First-principles data

Crystal & Method & Remark & Result \\
\hline
Mo3Ir/a-ZrO2 interface & r2SCAN & a learned potential made the glass; this method failed a lab check: effective work function on HfO₂ & effective work function 4.043 eV \\
crystalline Zr3Lu/a-Al2O3 interface, interfacial oxygen 2 nm⁻² & r2SCAN & a learned potential made the glass; this method failed its lab check & effective work function 3.396 eV \\
crystalline MoWN2/a-HfO2 interface, interfacial oxygen 7 nm⁻² & r2SCAN & a learned potential made the glass; this method failed its lab check & effective work function 5.464 eV \\
crystalline Al3V/a-ZrO2 interface, interfacial oxygen 4.5 nm⁻² & r2SCAN & a learned potential made the glass; this method failed its lab check & effective work function 3.671 eV \\
Tl3Rh on amorphous SiO2 & r2SCAN & a learned potential made the glass & effective work function 3.925 eV; metal work function after separation from the dielectric 3.608 eV; unrelaxed work of separation 0.165 J m⁻² \\
Ru3Ir/a-SiO2 interface & r2SCAN & a learned potential made the glass & effective work function 4.418 eV; metal work function after separation from the dielectric 4.578 eV; unrelaxed work of separation 0.771 J m⁻² \\
largely disordered Tl3Ag on amorphous ZrO2 & r2SCAN & a learned potential made the glass; this method failed its lab check & effective work function 3.899 eV \\
largely disordered Ti3Pb/a-HfO2 interface & r2SCAN & a learned potential made the glass; this method failed its lab check & effective work function 3.671 eV \\
crystalline Ta3MoN4/a-HfSiO4 interface, interfacial oxygen 7 nm⁻² & r2SCAN & a learned potential made the glass; this method failed its lab check & effective work function 5.616 eV \\
Ag3Mo/a-ZrO2 interface & r2SCAN & a learned potential made the glass; this method failed a lab check: effective work function on HfO₂ & effective work function 4.028 eV \\
W3V on amorphous SiO2 & r2SCAN & a learned potential made the glass & effective work function 4.046 eV; metal work function after separation from the dielectric 4.192 eV \\
largely disordered Ba3Ni/a-HfO2 interface, interfacial oxygen 2 nm⁻² & r2SCAN & a learned potential made the glass; this method failed its lab check & effective work function 3.388 eV \\
Nb3Fe/a-ZrO2 interface & r2SCAN & a learned potential made the glass; this method failed a lab check: effective work function on HfO₂ & effective work function 3.848 eV \\
crystalline Os3Re on amorphous ZrO2 with 4.5 O/nm² between them & r2SCAN & a learned potential made the glass; this method failed its lab check & effective work function 4.938 eV \\
NbTa/a-Al2O3 interface & r2SCAN & a learned potential made the glass; this method failed a lab check: effective work function on HfO₂ & effective work function 3.766 eV \\
Lu3W/a-Al2O3 interface & r2SCAN & a learned potential made the glass; this method failed a lab check: effective work function on HfO₂ & effective work function 3.442 eV \\
BiCa on amorphous ZrO2 & r2SCAN & a learned potential made the glass; this method failed a lab check: effective work function on HfO₂ & effective work function 3.583 eV \\
Ag3Ir on amorphous HfO2 & r2SCAN & a learned potential made the glass; this method failed a lab check: effective work function on HfO₂ & effective work function 4.171 eV \\
largely disordered La3Cu on amorphous Al2O3 with 4.5 O/nm² between them & r2SCAN & a learned potential made the glass; this method failed its lab check & effective work function 3.213 eV \\
largely disordered BaTi/a-Al2O3 interface, interfacial oxygen 2 nm⁻² & r2SCAN & a learned potential made the glass; this method failed its lab check & effective work function 3.243 eV \\
crystalline Al/a-ZrO2 interface, interfacial oxygen 2 nm⁻² & r2SCAN & a learned potential made the glass; this method failed its lab check & effective work function 3.547 eV \\
TaZr/a-Al2O3 interface & r2SCAN & a learned potential made the glass; this method failed a lab check: effective work function on HfO₂ & effective work function 3.696 eV \\
Hf3V on amorphous HfSiO4 & r2SCAN & a learned potential made the glass; this method failed a lab check: effective work function on HfO₂ & effective work function 4.058 eV \\
BiGa on amorphous SiO2 & r2SCAN & a learned potential made the glass & effective work function 4.207 eV; metal work function after separation from the dielectric 4.171 eV; unrelaxed work of separation 0.062 J m⁻² \\